Within WC, murashkoite (FeP) ((010) plane strained biaxially by +3%, remaining dimensions unchanged) (remark: doubtful) is found to have a density of states within about 0.2 eV of the Fermi level of 0.203 states/eV per atom.
Within PBE+D3(BJ), trigonal Re₂S₃Te [P3m1, #156] (cell parameters taken from W₂S₃Te) is found to have a density of states within about 0.2 eV of the Fermi level of 0.689 states/eV per atom, a spin polarisation near the Fermi level of 18.42 % and a largest spin moment on one atom of 0.480 μB.
Within r²SCAN, tetragonal InPb₄Te₅ (indium lead telluride) [I4/mmm, #139] (uniaxial [100] strain of -2%) (remark: doubtful: the k-mesh, or the interpolation on it, may be too coarse) is found to have a density of states within about 0.2 eV of the Fermi level of 0.143 states/eV per atom.
Within PBEsol, cubic Ag₂Pb intermetallic [Fm3̄m, #225] (remark: doubtful) is found to have a density of states within about 0.2 eV of the Fermi level of 0.396 states/eV per atom.
Within PBE, monoclinic TaNb₃VN₅ (tantalum niobium vanadium nitride) [Cm, #8] ((001) plane strained biaxially by -3.6%, remaining dimensions unchanged) is found to have a density of states within about 0.2 eV of the Fermi level of 0.136 states/eV per atom.
rhombohedral AgCu₂Al intermetallic [R3̄m, #166] (at 8 GPa) was studied in optB88-vdW, where its density of states within about 0.2 eV of the Fermi level equals 0.261 states/eV per atom.
Within PW91, hexagonal NiCuZn₄ intermetallic [P6/mmm, #191] is found to have a density of states within about 0.2 eV of the Fermi level of 0.285 states/eV per atom.
Within r²SCAN, trigonal CNTi₄W₂ [P3̄m1, #164] is found to have a density of states within about 0.2 eV of the Fermi level of 0.812 states/eV per atom.
orthorhombic Mo₂Re intermetallic [Fmmm, #69] ((001) plane strained biaxially by +2%, remaining dimensions unchanged) was studied in PBE, where its density of states within about 0.2 eV of the Fermi level equals 0.902 states/eV per atom and its mean Fermi velocity equals 6.385 10⁵ m/s.
Within PBE+D3, orthorhombic CuBiSe₂ (copper bismuth selenide) [Pmmn, #59] is found to have a density of states within about 0.2 eV of the Fermi level of 0.220 states/eV per atom.
Within PBE+D3(BJ), TaSnS2Se2 [P3m1] (-1.6% biaxial strain in the (0001) plane) is found to have a density of states within about 0.2 eV of the Fermi level of 0.309 states/eV per atom and a mean in-plane stress, positive in tension of -2.699 GPa.
Ti4SiGe3 [Cm] was studied in PBEsol, where its density of states within about 0.2 eV of the Fermi level equals 0.837 states/eV per atom.
Within r²SCAN, orthorhombic W₂Ta₃ intermetallic [Fmmm, #69] (-3% axial strain along [100] at fixed cross-section) is found to have a density of states within about 0.2 eV of the Fermi level of 0.790 states/eV per atom, an energy relative to the unstrained cell of 19.70 meV/atom and a uniaxial stress, positive in tension of -12.77 GPa.
Within vdW-DF, orthorhombic HfTi₂NbSi₄ (hafnium titanium niobium silicide) [Pmmm, #47] is found to have a density of states within about 0.2 eV of the Fermi level of 0.571 states/eV per atom.
TaTiC2 [P4/mmm] (+1.6% uniaxial strain along [100]) was studied in PBEsol, where its density of states within about 0.2 eV of the Fermi level equals 0.298 states/eV per atom, its mean Fermi velocity equals 6.946 10⁵ m/s, its energy relative to the unstrained cell equals 3.940 meV/atom and its uniaxial stress, positive in tension equals 7.852 GPa.
monoclinic Ge₂Pd₃Si₂Zr [Pm, #6] was studied in TPSS, where its density of states within about 0.2 eV of the Fermi level equals 0.505 states/eV per atom.
Within LDA, tetragonal Ge₂Si₂VW [P4mm, #99] is found to have a density of states within about 0.2 eV of the Fermi level of 0.345 states/eV per atom.
Within PBE, orthorhombic GeNi₂Si [Pmn2₁, #31] (+1.5% isotropic strain within the (001) plane) (remark: doubtful) is found to have a density of states within about 0.2 eV of the Fermi level of 0.296 states/eV per atom and an energy relative to the unstrained cell of 3.742 meV/atom.
InBNAs [P3m1] was studied in MS2, where its density of states within about 0.2 eV of the Fermi level equals 0.269 states/eV per atom.
Within PBEsol, Pd3Ni3GeSi2 [P-6] is found to have a density of states within about 0.2 eV of the Fermi level of 0.271 states/eV per atom.
Within SCAN, tetragonal CoAlCu₂ intermetallic [P4mm, #99] is found to have a density of states within about 0.2 eV of the Fermi level of 0.460 states/eV per atom, a mean Fermi velocity of 4.846 10⁵ m/s, a spin polarisation near the Fermi level of -29.56 % and a largest spin moment on one atom of 1.134 μB.
rhombohedral Mg₂Ni₃Ga intermetallic [R3̄m, #166] was studied in r²SCAN, where its density of states within about 0.2 eV of the Fermi level equals 0.432 states/eV per atom.
Within LDA, orthorhombic Ge₂Si₂Ti₃V [Pmmm, #47] is found to have a density of states within about 0.2 eV of the Fermi level of 0.661 states/eV per atom.
rhombohedral AlAsIn₄Sb₄ [R3̄m, #166] was studied in PBEsol, where its density of states within about 0.2 eV of the Fermi level equals 0.587 states/eV per atom.
rock-salt TiC [Fm-3m] was studied in r²SCAN, where its density of states within about 0.2 eV of the Fermi level equals 0.128 states/eV per atom and its melting point equals 3187 K. When it is measured, the melting point is 3410 K.
hexagonal CPTa₂ [P6₃/mmc, #194] was studied in LAK, where its density of states within about 0.2 eV of the Fermi level equals 0.286 states/eV per atom.
Within PBEsol, omega-Ti (remark: doubtful: the average over energy may be far from the value at the Fermi level itself, and can even change the other way) is found to have a density of states within about 0.2 eV of the Fermi level of 0.958 states/eV per atom.
rock-salt TiN [Fm-3m] (+1% biaxial strain in the (110) plane) was studied in r²SCAN, where its density of states within about 0.2 eV of the Fermi level equals 0.405 states/eV per atom and its mean Fermi velocity equals 7.310 10⁵ m/s.
Within LDA, rhombohedral PbSb₂Si [R3m, #160] is found to have a density of states within about 0.2 eV of the Fermi level of 0.319 states/eV per atom and a mean Fermi velocity of 5.349 10⁵ m/s.
Within LDA, trigonal LiMo₃S₆ (lithium molybdenum sulfide) [P3̄m1, #164] (cell parameters taken from LiMo₃Se₆) is found to have a density of states within about 0.2 eV of the Fermi level of 0.615 states/eV per atom.
Within PBEsol, CsCl-type AlRu ((111) plane strained biaxially by +2%, remaining dimensions unchanged) is found to have a density of states within about 0.2 eV of the Fermi level of 0.823 states/eV per atom, a mean Fermi velocity of 5.399 10⁵ m/s, an energy relative to the unstrained cell of 16.58 meV/atom and a mean in-plane stress, positive in tension of 9.545 GPa.
orthorhombic HfCoPdSi₂ (hafnium cobalt palladium silicide) [Cmme, #67] was studied in SCAN, where its density of states within about 0.2 eV of the Fermi level equals 0.510 states/eV per atom.